{"formula": "GeVN2F2", "sg": "Pm", "xc": "HSE03", "net magnetic moment [μB per atom]": 0.2}
{"formula": "MnFeCo6 intermetallic", "sg": "P4/mmm", "xc": "PBEsol", "net magnetic moment [μB per atom]": 1.2}
{"formula": "VO2 (vanadium oxide)", "sg": "Pmc2_1", "xc": "LDA", "remark": "not the ground state", "net magnetic moment [μB per atom]": 0.0}
{"formula": "TiNbO4 (titanium niobium oxide)", "sg": "I-4m2", "case": "+2.25% [100]/[001] shear strain", "xc": "SCAN", "net magnetic moment [μB per atom]": 0.1}
{"formula": "CoAuCuIn intermetallic", "sg": "F-43m", "case": "-3.6% equibiaxial strain in (110), other strain components zero", "xc": "PBE", "net magnetic moment [μB per atom]": 0.1}
{"formula": "TmN", "sg": "Fm-3m", "xc": "PBE", "remark": "not the ground state", "net magnetic moment [μB per atom]": 0.9}
{"formula": "Mn7ZnO12 (manganese zinc oxide)", "sg": "R-3", "xc": "PBE+U", "net magnetic moment [μB per atom]": 1.4}
{"formula": "B2 FeRh", "sg": "Pm-3m", "xc": "LDA", "net magnetic moment [μB per atom]": 2.1, "measured": "saturation moment per atom 1.85 μB (CsCl-type, polycrystal, 52.0 at.% Rh; high-temperature ferromagnetic phase, extrapolated to 0 K, magnetization)"}
{"formula": "La3TiO6 (lanthanum titanium oxide)", "sg": "Pm", "xc": "PBE", "net magnetic moment [μB per atom]": 0.1}
{"formula": "ErNi4Ag intermetallic", "sg": "F-43m", "xc": "PBE", "remark": "doubtful", "net magnetic moment [μB per atom]": 0.6}
{"formula": "MnFeCo", "sg": "I4mm", "xc": "PBE", "net magnetic moment [μB per atom]": 2.1}
{"formula": "TiReFeNi intermetallic", "sg": "P4mm", "xc": "PBEsol", "net magnetic moment [μB per atom]": 0.3}
{"formula": "Mn6AlIn intermetallic", "sg": "Pm-3", "xc": "r2SCAN", "net magnetic moment [μB per atom]": 2.1}
{"formula": "wüstite (FeO)", "case": "+3.38% [110]/[001] shear strain", "xc": "r2SCAN", "net magnetic moment [μB per atom]": 2.0}
{"formula": "Sr5Cr5Si6 (strontium chromium silicide)", "sg": "Cm", "case": "in the Sr5Mo5Si6 lattice", "xc": "r2SCAN", "remark": "doubtful", "net magnetic moment [μB per atom]": 0.3}
{"formula": "IrCo2 intermetallic", "sg": "P-3m1", "case": "+2.4% strain along [0001], no Poisson relaxation", "xc": "LDA", "remark": "not the ground state", "net magnetic moment [μB per atom]": 1.0}
{"formula": "CoCu", "sg": "P-6m2", "xc": "SCAN", "net magnetic moment [μB per atom]": 0.9}
{"formula": "Co3Ge2", "sg": "P-6m2", "case": "+0.75% uniaxial strain along [0001]", "xc": "PBEsol", "net magnetic moment [μB per atom]": 0.4}
{"formula": "Co", "sg": "Fm-3m", "xc": "PBE", "net magnetic moment [μB per atom]": 1.7, "measured": "saturation moment per atom 1.7 μB (close-packed cubic)"}
{"formula": "Rb2InCrF6 (rubidium indium chromium fluoride)", "sg": "Fm-3m", "xc": "PBE+U", "net magnetic moment [μB per atom]": 0.0}
{"formula": "HfCrN2 (hafnium chromium nitride)", "sg": "P4/mmm", "xc": "RPBE", "net magnetic moment [μB per atom]": 0.7}
{"formula": "WVTe4 (tungsten vanadium telluride)", "case": "freestanding sheet", "xc": "BLYP", "net magnetic moment [μB per atom]": 0.1}
{"formula": "Mn2VSbTe5", "case": "freestanding sheet", "xc": "PBEsol", "net magnetic moment [μB per atom]": 1.3}
{"formula": "CoNiO2 (cobalt nickel oxide)", "sg": "R-3m", "case": "+1.5% uniaxial deformation along [0001]", "xc": "PBEsol", "net magnetic moment [μB per atom]": 0.2}